| Formula | Space group | Theory | Result |
|---|---|---|---|
| W2Mn2Fe2GaAl | P-4m2 | DFT-r2SCAN | Ga 4s PDOS per atom integrated over occupied states 1.2; E_F-referenced center of mass of the occupied Ga 4s partial DOS -7.97 eV; Ga 4p PDOS per atom integrated over occupied states 2.7; E_F-referenced center of mass of the occupied Ga 4p partial DOS -3.88 eV; Al 3p PDOS per atom integrated over occupied states 2.6; E_F-referenced center of mass of the occupied Al 3p partial DOS -3.74 eV |
| Cu2MnS3SeSn | Cm, monoclinic | DFT-r2SCAN | Cu 3d PDOS per atom integrated over occupied states 9.7; Cu 3d-band center vs. VBM (occupied states) -1.84 eV; Mn 3d PDOS per atom integrated over occupied states 5.3; Mn 3d-band center vs. VBM (occupied states) -3.24 eV; Sn 5s PDOS per atom integrated over occupied states 1.3; Sn 5s-band center vs. VBM (occupied states) -8.95 eV |
| LaO12Ti4Zn3 | Im-3, cubic | r2SCAN+U | Ti 3d PDOS per atom integrated over occupied states 2.0; E_F-referenced center of mass of the occupied Ti 3d partial DOS -5.82 eV; O 2p PDOS per atom integrated over occupied states 5.0; E_F-referenced center of mass of the occupied O 2p partial DOS -5.51 eV |
| CuLa6Sn2 | P-62m, hexagonal | DFT-r2SCAN | Sn 5s PDOS per atom integrated over occupied states 1.3; E_F-referenced center of mass of the occupied Sn 5s partial DOS -7.08 eV; Sn 5p PDOS per atom integrated over occupied states 2.9; E_F-referenced center of mass of the occupied Sn 5p partial DOS -1.76 eV |
| Bi6HfO16P2 | C2, monoclinic | DFT-r2SCAN | P 3p PDOS per atom integrated over occupied states 1.1; P 3p-band center vs. VBM (occupied states) -5.06 eV; O 2p PDOS per atom integrated over occupied states 5.0; O 2p-band center vs. VBM (occupied states) -2.57 eV |
| Ga2Ge5La4 | P2/m, monoclinic | DFT-r2SCAN | La 5d PDOS per atom integrated over occupied states 2.1; E_F-referenced center of mass of the occupied La 5d partial DOS -2.09 eV; La 4f PDOS per atom integrated over occupied states 0.1; E_F-referenced center of mass of the occupied La 4f partial DOS -1.57 eV; Ga 4s PDOS per atom integrated over occupied states 1.0; E_F-referenced center of mass of the occupied Ga 4s partial DOS -6.85 eV |
| C27H28AsI2PPd | P1, triclinic | r2SCAN+rVV10 | Pd 4d PDOS per atom integrated over occupied states 9.2; Pd 4d-band center vs. VBM (occupied states) -2.32 eV; C 2p PDOS per atom integrated over occupied states 3.1; As 4s PDOS per atom integrated over occupied states 1.3; As 4s-band center vs. VBM (occupied states) -10.68 eV; As 4p PDOS per atom integrated over occupied states 2.7 |
| CrHO8Se3 | Pnma, orthorhombic | r2SCAN+U | O 2p PDOS per atom integrated over occupied states 4.8; O 2p-band center vs. VBM (occupied states) -3.44 eV |
| B2CaLaPd8 | P6/mmm, hexagonal | DFT-r2SCAN | La 5d PDOS per atom integrated over occupied states 2.0; E_F-referenced center of mass of the occupied La 5d partial DOS -3.66 eV; La 4f PDOS per atom integrated over occupied states 0.2; E_F-referenced center of mass of the occupied La 4f partial DOS -2.95 eV; Pd 4d PDOS per atom integrated over occupied states 9.3; E_F-referenced center of mass of the occupied Pd 4d partial DOS -3.23 eV |
| FeO5Se2 | Pbcn, orthorhombic | r2SCAN+U | Fe 3d PDOS per atom integrated over occupied states 6.1; Fe 3d-band center vs. VBM (occupied states) -3.26 eV; Se 4p PDOS per atom integrated over occupied states 2.0; Se 4p-band center vs. VBM (occupied states) -6.22 eV; O 2p PDOS per atom integrated over occupied states 4.8; O 2p-band center vs. VBM (occupied states) -4.24 eV |
| GeLa2Si2 | C2/m, monoclinic | DFT-r2SCAN | Ge 4p PDOS per atom integrated over occupied states 2.7; E_F-referenced center of mass of the occupied Ge 4p partial DOS -3.32 eV; Si 3p PDOS per atom integrated over occupied states 2.8; E_F-referenced center of mass of the occupied Si 3p partial DOS -2.92 eV |
| CaGaRh3Sn | P-6m2, hexagonal | DFT-r2SCAN | Rh 4d PDOS per atom integrated over occupied states 8.5; E_F-referenced center of mass of the occupied Rh 4d partial DOS -2.12 eV; Ga 4s PDOS per atom integrated over occupied states 1.2; E_F-referenced center of mass of the occupied Ga 4s partial DOS -6.81 eV; Ga 4p PDOS per atom integrated over occupied states 2.2; E_F-referenced center of mass of the occupied Ga 4p partial DOS -3.15 eV |
| Ti3Nb3Au2 | R32 | DFT-r2SCAN | Ti 3d PDOS per atom integrated over occupied states 2.9; E_F-referenced center of mass of the occupied Ti 3d partial DOS -1.48 eV; Nb 4d PDOS per atom integrated over occupied states 4.4; E_F-referenced center of mass of the occupied Nb 4d partial DOS -1.81 eV; Au 5d PDOS per atom integrated over occupied states 9.4; E_F-referenced center of mass of the occupied Au 5d partial DOS -5.64 eV |
| BH4Li | Ama2, orthorhombic | DFT-r2SCAN | B 2p PDOS per atom integrated over occupied states 2.9; B 2p-band center vs. VBM (occupied states) -1.12 eV; H 1s PDOS per atom integrated over occupied states 1.0; H 1s-band center vs. VBM (occupied states) -2.41 eV |
| MoNb2Rh9 | P4/mmm, tetragonal | DFT-r2SCAN | Nb 4d PDOS per atom integrated over occupied states 4.0; E_F-referenced center of mass of the occupied Nb 4d partial DOS -3.39 eV; Mo 4d PDOS per atom integrated over occupied states 5.0; E_F-referenced center of mass of the occupied Mo 4d partial DOS -3.50 eV; Rh 4d PDOS per atom integrated over occupied states 8.2; E_F-referenced center of mass of the occupied Rh 4d partial DOS -3.20 eV |
| AlBiO3 | R3m, rhombohedral | DFT-r2SCAN | O 2p PDOS per atom integrated over occupied states 5.1; O 2p-band center vs. VBM (occupied states) -2.58 eV |
| ordered Y3SbTe0.5Se1.5 | C2/m, monoclinic | r2SCAN+rVV10 | Y 4d PDOS per atom integrated over occupied states 2.1; Sb 5s PDOS per atom integrated over occupied states 1.5; E_F-referenced center of mass of the occupied Sb 5s partial DOS -9.98 eV; Sb 5p PDOS per atom integrated over occupied states 3.9; E_F-referenced center of mass of the occupied Sb 5p partial DOS -3.00 eV; Te 5s PDOS per atom integrated over occupied states 1.6 |
| C5H5NO3S | P2_1/c, monoclinic | r2SCAN+rVV10 | C 2p PDOS per atom integrated over occupied states 2.8; C 2p-band center vs. VBM (occupied states) -4.97 eV; H 1s PDOS per atom integrated over occupied states 0.6; H 1s-band center vs. VBM (occupied states) -6.23 eV; O 2p PDOS per atom integrated over occupied states 4.9; O 2p-band center vs. VBM (occupied states) -2.44 eV |
| Ba2Cu3NaS5 | C2/m, monoclinic | DFT-r2SCAN | Ba 5p PDOS per atom integrated over occupied states 6.0; Ba 5p-band center vs. VBM (occupied states) -13.31 eV; Cu 3d PDOS per atom integrated over occupied states 9.8; Cu 3d-band center vs. VBM (occupied states) -2.03 eV; S 3p PDOS per atom integrated over occupied states 5.1; S 3p-band center vs. VBM (occupied states) -3.75 eV |
| LuN | Fm-3m | DFT-r2SCAN | Lu 5d PDOS per atom integrated over occupied states 1.5; Lu 5d-band center vs. VBM (occupied states) -2.70 eV; Lu 4f PDOS per atom integrated over occupied states 14; Lu 4f-band center vs. VBM (occupied states) -3.29 eV; N 2p PDOS per atom integrated over occupied states 4.2; N 2p-band center vs. VBM (occupied states) -2.56 eV |
| Ba5Sb | P4/mmm, tetragonal | DFT-r2SCAN | Ba 5p PDOS per atom integrated over occupied states 6.0; E_F-referenced center of mass of the occupied Ba 5p partial DOS -14.72 eV; Sb 5s PDOS per atom integrated over occupied states 1.8; E_F-referenced center of mass of the occupied Sb 5s partial DOS -8.48 eV; Sb 5p PDOS per atom integrated over occupied states 4.9; E_F-referenced center of mass of the occupied Sb 5p partial DOS -1.71 eV |
| Te2Zr | P6_3mc, hexagonal | r2SCAN+rVV10 | Zr 4d PDOS per atom integrated over occupied states 2.8; Te 5s PDOS per atom integrated over occupied states 1.8; E_F-referenced center of mass of the occupied Te 5s partial DOS -11.12 eV; Te 5p PDOS per atom integrated over occupied states 4.4; E_F-referenced center of mass of the occupied Te 5p partial DOS -2.69 eV |
| C9H12Br2CuN4O3 | P-1, triclinic | r2SCAN+rVV10 | N 2p PDOS per atom integrated over occupied states 3.5; N 2p-band center vs. VBM (occupied states) -6.57 eV; H 1s PDOS per atom integrated over occupied states 0.6; H 1s-band center vs. VBM (occupied states) -6.50 eV; Br 4p PDOS per atom integrated over occupied states 5.6; Br 4p-band center vs. VBM (occupied states) -1.31 eV |
| CoHfMgNi | F-43m, cubic | DFT-r2SCAN | Hf 5d PDOS per atom integrated over occupied states 3.5; E_F-referenced center of mass of the occupied Hf 5d partial DOS -2.38 eV; Co 3d PDOS per atom integrated over occupied states 7.9; E_F-referenced center of mass of the occupied Co 3d partial DOS -2.08 eV; Ni 3d PDOS per atom integrated over occupied states 8.9; E_F-referenced center of mass of the occupied Ni 3d partial DOS -2.20 eV |
| Co3FeMo2 | P6_3/mmc, hexagonal | DFT-r2SCAN | Mo 4d PDOS per atom integrated over occupied states 5.4; E_F-referenced center of mass of the occupied Mo 4d partial DOS -2.46 eV; Fe 3d PDOS per atom integrated over occupied states 6.7; E_F-referenced center of mass of the occupied Fe 3d partial DOS -2.99 eV; Co 3d PDOS per atom integrated over occupied states 7.7; E_F-referenced center of mass of the occupied Co 3d partial DOS -2.78 eV |
| Cu5Zn4Al | P4/mmm | DFT-r2SCAN | Cu 3d PDOS per atom integrated over occupied states 9.8; E_F-referenced center of mass of the occupied Cu 3d partial DOS -3.64 eV; Zn 3d PDOS per atom integrated over occupied states 10; E_F-referenced center of mass of the occupied Zn 3d partial DOS -7.78 eV; Al 3p PDOS per atom integrated over occupied states 2.8; E_F-referenced center of mass of the occupied Al 3p partial DOS -4.57 eV |
| In3Ir2Y2 | C2/m, monoclinic | DFT-r2SCAN | In 5p PDOS per atom integrated over occupied states 2.2; E_F-referenced center of mass of the occupied In 5p partial DOS -3.21 eV |
| La2RhSi3 | P6/mmm, hexagonal | DFT-r2SCAN | Si 3p PDOS per atom integrated over occupied states 2.9; E_F-referenced center of mass of the occupied Si 3p partial DOS -3.06 eV |
| CaUAs2 | R-3m | r2SCAN+rVV10 | U 6d PDOS per atom integrated over occupied states 2.5; U 5f PDOS per atom integrated over occupied states 2.9; U 5f-band center vs. VBM (occupied states) -0.72 eV; As 4s PDOS per atom integrated over occupied states 1.5; As 4s-band center vs. VBM (occupied states) -10.15 eV; As 4p PDOS per atom integrated over occupied states 4.0 |
| Ta3Cr | P4/mmm | DFT-r2SCAN | Ta 5d PDOS per atom integrated over occupied states 4.0; E_F-referenced center of mass of the occupied Ta 5d partial DOS -1.95 eV; Cr 3d PDOS per atom integrated over occupied states 5.2; E_F-referenced center of mass of the occupied Cr 3d partial DOS -1.46 eV |
| CuGa2Y8 | C2/m, monoclinic | DFT-r2SCAN | Y 4d PDOS per atom integrated over occupied states 2.1; E_F-referenced center of mass of the occupied Y 4d partial DOS -1.26 eV; Cu 3d PDOS per atom integrated over occupied states 9.7; E_F-referenced center of mass of the occupied Cu 3d partial DOS -3.18 eV; Ga 4s PDOS per atom integrated over occupied states 1.2; E_F-referenced center of mass of the occupied Ga 4s partial DOS -6.32 eV |
| AuPd8Sn6 | R-3, rhombohedral | DFT-r2SCAN | Pd 4d PDOS per atom integrated over occupied states 9.4; E_F-referenced center of mass of the occupied Pd 4d partial DOS -3.18 eV; Au 5d PDOS per atom integrated over occupied states 9.7; E_F-referenced center of mass of the occupied Au 5d partial DOS -4.38 eV; Sn 5s PDOS per atom integrated over occupied states 1.4; E_F-referenced center of mass of the occupied Sn 5s partial DOS -7.65 eV |